Calculated properties

HSE gives the O_i–V_Si complex in elemental silicon-I (charge +1, spin 1/2, about C2v symmetry, nucleus: Si with 4 Si at 2.36 to 2.37 Å, 5.76 Å from the atom with the most spin, mean of 2 alike) (remark: the isotropic part lacks core polarization) an isotropic ²⁹Si hyperfine parameter A_iso of -10.1 MHz and a silicon-29 dipolar hyperfine coupling constant (A∥ − A_iso)/2 of 0.60 MHz.

PBEsol on HSE06 geometries predicts that Sc on Si's site in α-quartz SiO2 (P3221) (charge +1, spin 1, about C1 symmetry, nucleus: Si with 4 O at 1.59 to 1.67 Å, 3.96 Å from the atom with the most spin) (remark: a lower, rearranged state exists; the isotropic part lacks core polarization) has an isotropic ²⁹Si hyperfine parameter A_iso of 13.4 MHz and a silicon-29 dipolar hyperfine coupling constant (A∥ − A_iso)/2 of -0.45 MHz.

r2SCAN on HSE06 geometries gives Pt_Si in beta-trisilicon tetranitride (charge +1, spin 1/2, about Cs symmetry, nucleus: Si with 4 N at 1.71 to 1.74 Å, 3.15 Å from the atom with the most spin) (remark: the isotropic part lacks core polarization) an isotropic ²⁹Si hyperfine parameter A_iso of -7.41 MHz and a silicon-29 dipolar hyperfine coupling constant (A∥ − A_iso)/2 of -1.52 MHz.

r2SCAN on HSE06 geometries gives Si_Hf in hafnium zirconate (Pc, monoclinic) (polar orthorhombic phase, Hf and Zr in alternate (001) planes, charge +1, spin 1/2, about C1 symmetry, nucleus: Si with 4 O at 1.62 to 1.70 Å and 1 Zr at 2.94 Å, part of the defect, 3.3 Å from the atom with the most spin) (remark: the isotropic part lacks core polarization) an isotropic ²⁹Si hyperfine parameter A_iso of 0.64 MHz and a silicon-29 dipolar hyperfine coupling constant (A∥ − A_iso)/2 of -0.34 MHz.

r2SCAN on HSE06 geometries predicts that V_N in sinoite (disilicon dinitride oxide) (charge 0, spin 1/2, about C1 symmetry, nucleus: Si with 1 O at 1.62 Å and 2 N at 1.72 to 1.74 Å, with the most spin) (remark: a lower, rearranged state exists; the state is in doubt; the isotropic part lacks core polarization) has an isotropic ²⁹Si hyperfine parameter A_iso of -694 MHz and a silicon-29 dipolar hyperfine coupling constant (A∥ − A_iso)/2 of -44.1 MHz.

HSE predicts that N_i in 3C-carborundum (F-43m, cubic) (3C polytype, charge +2, spin 1/2, about C2v symmetry, nucleus: Si with 4 C at 1.86 to 1.89 Å, 4.38 Å from the atom with the most spin, mean of 4 alike) (remark: the isotropic part lacks core polarization) has an isotropic ²⁹Si hyperfine parameter A_iso of -4.98 MHz and a silicon-29 dipolar hyperfine coupling constant (A∥ − A_iso)/2 of -1.05 MHz.